Simulation summary

When the 197Au Mössbauer effect in La3Ru2Au (space group #123) is calculated with DFT-r2SCAN, the Au quadrupole splitting is 0.22 mm/s, the V_zz at the Au nucleus is 2.08 ×10²¹ V/m² and the (V_xx − V_yy)/V_zz at the Au site is 0.00.

When the 197Au Mössbauer spectrum of TiAuGa2 (space group P4/mmm) is calculated with DFT-r2SCAN, the Au quadrupole splitting is 1.96 mm/s, the V_zz at the Au nucleus is 18.5 ×10²¹ V/m² and the (V_xx − V_yy)/V_zz at the Au site is 0.00.

We ran DFT-r2SCAN on the 193Ir Mössbauer effect in HfZr2IrAg2Al3 (space group #38) and found that its Ir quadrupole splitting is -2.20 mm/s, its V_zz at the Ir nucleus is -14.3 ×10²¹ V/m² and its (V_xx − V_yy)/V_zz at the Ir site is 0.01.

We ran DFT-r2SCAN on the 193Ir Mössbauer effect in Sr3Ir2In2 (space group #57) and found that its Ir quadrupole splitting is 3.61 mm/s, its V_zz at the Ir nucleus is 20.4 ×10²¹ V/m² and its (V_xx − V_yy)/V_zz at the Ir site is 0.97.